We ran DFT (r2SCAN) on TiMoPt2 in Pmma and found that its enthalpy of formation is -0.7 eV/atom.
When the (102) surface of Be3Zn3P4 in Pmm2, no. 25 is calculated with DFT-PBEsol, the surface energy σ is 0.6 J/m2.
We ran r²SCAN+rVV10 on Hg5GaP2O in P4/nmm, no. 129 and found that its magnetization M is 0.0 μ_B/atom.
We ran DFT (r2SCAN) on InAl3N4 in Pna21 and found that its enthalpy of formation is -1.2 eV/atom.
When Mn2NF in Pna21 is calculated with DFT (r2SCAN), the max. atomic moment is 3.60 Bohr magnetons, the magnetization is 0.00 T and the energy by which FM order is favored over the best competing order is -366 meV per magnetic atom.
When Sc2TiSe5 in C2/m, no. 12 is calculated with the learned potential PET-MAD, at its own relaxed structure and not DFT's, the equilibrium volume predicted by a machine-learned interatomic potential is 24.24 Å^3/atom, the ML-potential energy of formation for structures optimised with the same potential is -1.670 eV/atom and the ML-potential decomposition energy (negative if stable, all structures relaxed with the same potential) is 58 meV atom⁻¹.
When ScRuIr5SnB in Imm2 is calculated with DFT (r2SCAN), the shear modulus is 129 GPa and the modulus of elasticity is 334 GPa.
We ran AFQMC on cohesion (with the RPA's size correction) on Be2AlO2N in R3m, no. 160 and found that its E_coh (AFQMC) is 5.97 eV/atom and its correlation fraction of the cohesive energy (E_coh^corr/E_coh) is 28 %.
When the (21-30) surface of MnFe6 in P-6m2, no. 187 is calculated with DFT (r2SCAN), the surface energy σ is 2.1 J/m2.
When CaCuZnMnSe4 in P3m1, no. 156 is calculated with DFT (r2SCAN), the max. atomic moment is 4.24 Bohr magnetons and the energy by which FM order is favored over the best competing order is -111 meV per magnetic atom.
When Co2Sb2Se5 in Pmn21, no. 31 is calculated with r²SCAN+rVV10, the enthalpy of formation is -0.2 eV/atom.
We ran r²SCAN+D4 on La2PtBiSb in R3m, no. 160 and found that its shear modulus is 32 GPa and its modulus of elasticity is 83 GPa.
We ran hybrid DFT (HSE06) on AlPO4 in P21/c and found that its computed minimum direct band gap is 7.47 eV.
When Na2FeOsO6 in P21/c, no. 14 is calculated with r²SCAN+U, the max. atomic moment is 3.92 Bohr magnetons, the magnetization is 0.43 T, the absolute spin polarisation at the Fermi level is 100 % and the energy by which FM order is favored over the best competing order is 29 meV per magnetic atom.
We ran r²SCAN+rVV10 on the (91-1) surface of Zn2SnSb2 in C2/m and found that its surface energy σ is 0.6 J/m2.
When Th2CuIn in Fm-3m is calculated with DFT (r2SCAN), the atomic volume is 26 Å^3/atom.
When Cs2Au2Hg in I4/mmm is calculated with DFT (r2SCAN), the crystallographic density Dx is 6.08 g cm⁻³, the formation energy with respect to competing phases is 136 meV atom⁻¹ and the cohesive energy is 1.93 eV/atom.
When Sc2GaO4 in C2/c, no. 15 is calculated with DFT (r2SCAN), the magnetization M is 0.0 μ_B/atom.
When Fe2Ga2Te5 in Pmn21, no. 31 is calculated with r²SCAN+rVV10, the magnetization M is 0.0 μ_B/atom.
We ran hybrid DFT (HSE06) on CrSI in Pmmn and found that its computed minimum direct band gap is 1.52 eV.
When NaScGeS4 in Pnma, no. 62 is calculated with DD-RSH-CAM with spin-orbit coupling, the computed energy gap is 3.2 eV.
We ran DFT (r2SCAN) on Pt2TiGe in Cmcm, no. 63 and found that its atomic volume is 15 Å^3/atom.
We ran hybrid DFT (HSE06) on Y2Pd2O7 in Fd-3m and found that its computed energy gap is 2.7 eV.
We ran r²SCAN+rVV10 on RaTe3 in P-421m, no. 113 and found that its B0 is 27 GPa.